First-principles data

We ran PET-OMat-S (machine-learned potential) on rhombohedral PdPt2Bi2 (space group R-3m) and found that its elastic tensor component C44 is 35.61 GPa, its Poisson's ratio νH in the Hill approximation is 0.402, its vL (polycrystal) is 3.153 km/s, its speed of sound (shear waves, polycrystal) is 1.274 km/s and its elastic Debye temperature θD is 153.5 K.

When trigonal NbVW (space group P-3m1) is calculated with PET-MAD-S 1.6 (machine-learned potential), the elastic tensor component C44 is 47.82 GPa, the highest Γ-point phonon frequency of the simulation cell is 248.1 cm-1, the energy relative to the composition-weighted average of V2W and Nb2W in their P-3m1 forms is 17.44 meV/atom, the Poisson's ratio νH in the Hill approximation is 0.373, the vL (polycrystal) is 4.486 km/s and the speed of sound (shear waves, polycrystal) is 2.018 km/s.

When rhombohedral Hg6S5Se (space group R3m) is calculated with PET-OMAD-S (machine-learned potential), the elastic tensor component C44 is 10.94 GPa, the Poisson's ratio νH in the Hill approximation is 0.390, the vL (polycrystal) is 3.098 km/s, the speed of sound (shear waves, polycrystal) is 1.317 km/s and the elastic Debye temperature θD is 149.9 K.

We ran PET-OMAD-S (machine-learned potential) on tetragonal YRhAu2 (space group P4/mmm) and found that its elastic tensor component C44 is 79.53 GPa, its Poisson's ratio νH in the Hill approximation is 0.324, its vL (polycrystal) is 4.033 km/s, its speed of sound (shear waves, polycrystal) is 2.059 km/s and its elastic Debye temperature θD is 264.5 K.

We ran PET-MAD-S 1.6 (machine-learned potential) on rhombohedral Sc4GaAl3N8 (space group R3m) and found that its elastic tensor component C44 is 153.8 GPa, its Poisson's ratio νH in the Hill approximation is 0.213, its vL (polycrystal) is 9.827 km/s, its speed of sound (shear waves, polycrystal) is 5.934 km/s and its elastic Debye temperature θD is 910.4 K.

We ran PBEsol on cubic BaCa3Te4 (space group Pm-3m) and found that its elastic tensor component C44 is 15.07 GPa, its Poisson's ratio νH in the Hill approximation is 0.254, its vL (polycrystal) is 3.812 km/s, its speed of sound (shear waves, polycrystal) is 2.191 km/s and its elastic Debye temperature θD is 222.8 K.

When cubic Sr2AuP (space group Fm-3m) is calculated with PBEsol, the elastic tensor component C44 is 24.16 GPa, the Poisson's ratio νH in the Hill approximation is 0.250, the vL (polycrystal) is 3.741 km/s, the speed of sound (shear waves, polycrystal) is 2.159 km/s and the elastic Debye temperature θD is 242.4 K.

We ran SevenNet-0 (machine-learned potential) on Co2PdSi2 (space group P4/mbm) and found that its elastic tensor component C44 is 64.20 GPa, its Poisson's ratio νH in the Hill approximation is 0.367, its vL (polycrystal) is 5.952 km/s, its speed of sound (shear waves, polycrystal) is 2.725 km/s and its elastic Debye temperature θD is 400.1 K.

When trigonal Pb7Ge9 (space group P3m1) is calculated with PET-OMAD-S (machine-learned potential), the elastic tensor component C44 is 12.83 GPa, the Poisson's ratio νH in the Hill approximation is 0.343, the vL (polycrystal) is 2.906 km/s, the speed of sound (shear waves, polycrystal) is 1.419 km/s and the elastic Debye temperature θD is 152.0 K.

We ran PBEsol on tetragonal CdIn2GeAs4 (space group I-42m) and found that its elastic tensor component C44 is 36.78 GPa, its Poisson's ratio νH in the Hill approximation is 0.296, its vL (polycrystal) is 4.114 km/s, its speed of sound (shear waves, polycrystal) is 2.215 km/s and its elastic Debye temperature θD is 246.7 K.

We ran SevenNet-l3i5 (machine-learned potential) on tetragonal Hf2TaRu (space group P4/mmm) and found that its elastic tensor component C44 is 10.69 GPa, its Poisson's ratio νH in the Hill approximation is 0.450, its vL (polycrystal) is 3.418 km/s, its speed of sound (shear waves, polycrystal) is 1.029 km/s and its elastic Debye temperature θD is 131.2 K.

We ran SevenNet-0 (machine-learned potential) on tetragonal ScIn2Al (space group I-4m2) and found that its elastic tensor component C44 is 11.03 GPa, its Poisson's ratio νH in the Hill approximation is 0.414, its vL (polycrystal) is 3.830 km/s, its speed of sound (shear waves, polycrystal) is 1.467 km/s and its elastic Debye temperature θD is 177.8 K.

When trigonal Cd2HgSSe2 (space group P3m1) is calculated with Stillinger-Weber (force field), the elastic tensor component C44 is 26.59 GPa, the Poisson's ratio νH in the Hill approximation is 0.278, the vL (polycrystal) is 3.870 km/s, the speed of sound (shear waves, polycrystal) is 2.147 km/s and the elastic Debye temperature θD is 237.8 K.

We ran PET-OMAD-S (machine-learned potential) on Y2ZrN3 (space group I4/mmm) and found that its elastic tensor component C44 is 132.6 GPa, its Poisson's ratio νH in the Hill approximation is 0.214, its vL (polycrystal) is 7.733 km/s, its speed of sound (shear waves, polycrystal) is 4.666 km/s and its elastic Debye temperature θD is 648.0 K.

We ran HSE06 on cubic HfCuZn2 (space group F-43m) and found that its elastic tensor component C44 is 65.85 GPa, its Poisson's ratio νH in the Hill approximation is 0.331, its vL (polycrystal) is 4.169 km/s, its speed of sound (shear waves, polycrystal) is 2.096 km/s and its elastic Debye temperature θD is 281.5 K.

We ran PET-MAD-S 1.6 (machine-learned potential) on trigonal Rb2LiAlF6 (space group P-3m1) and found that its elastic tensor component C44 is 5.65 GPa and its Poisson's ratio νH in the Hill approximation is 0.309.

We ran PET-MAD-S 1.6 (machine-learned potential) on tetragonal VNb2W3 (space group P4/mmm) and found that its elastic tensor component C44 is 62.95 GPa, its Poisson's ratio νH in the Hill approximation is 0.341, its vL (polycrystal) is 4.482 km/s, its speed of sound (shear waves, polycrystal) is 2.203 km/s and its elastic Debye temperature θD is 291.1 K.

We ran PBEsol on tetragonal HfGeN2O (space group I4mm) and found that its elastic tensor component C44 is 16.84 GPa and its Poisson's ratio νH in the Hill approximation is 0.393.

When rhombohedral CaBi2S4 (space group R-3m) is calculated with SevenNet-l3i5+D3(BJ) (machine-learned potential), the elastic tensor component C44 is 27.44 GPa and the Poisson's ratio νH in the Hill approximation is 0.266.

We ran PET-OMAD-S+D3(BJ) (machine-learned potential) on rhombohedral Sc3In3ZrSe8 (space group R-3m) and found that its elastic tensor component C44 is 33.35 GPa, its Poisson's ratio νH in the Hill approximation is 0.202, its vL (polycrystal) is 3.785 km/s, its speed of sound (shear waves, polycrystal) is 2.314 km/s and its elastic Debye temperature θD is 264.6 K.

When cubic Cs2RbPF6 (space group Fm-3m) is calculated with SOGGA, the elastic tensor component C44 is 7.12 GPa, the Poisson's ratio νH in the Hill approximation is 0.344, the vL (polycrystal) is 3.484 km/s, the speed of sound (shear waves, polycrystal) is 1.697 km/s and the elastic Debye temperature θD is 209.9 K.

When tetragonal ZrAuGe2 (space group P4/nmm) is calculated with HSE06, the elastic tensor component C44 is 64.02 GPa, the Poisson's ratio νH in the Hill approximation is 0.291, the vL (polycrystal) is 4.572 km/s, the speed of sound (shear waves, polycrystal) is 2.481 km/s and the elastic Debye temperature θD is 314.3 K.

We ran PET-OMAD-S (machine-learned potential) on Y2SiTe (space group P4/mmm) and found that its elastic tensor component C44 is 24.67 GPa, its Poisson's ratio νH in the Hill approximation is 0.256, its vL (polycrystal) is 4.673 km/s, its speed of sound (shear waves, polycrystal) is 2.675 km/s and its elastic Debye temperature θD is 298.5 K.

When trigonal Pt2CuGa2 (space group P-3m1) is calculated with PET-OMat-S (machine-learned potential), the elastic tensor component C44 is 38.14 GPa, the Poisson's ratio νH in the Hill approximation is 0.389, the vL (polycrystal) is 3.864 km/s, the speed of sound (shear waves, polycrystal) is 1.650 km/s and the elastic Debye temperature θD is 218.9 K.